compound  measured  functional  lattice parameter a [Å]
NaCl-type BaO  a = 5.52 Å  B3LYP  5.600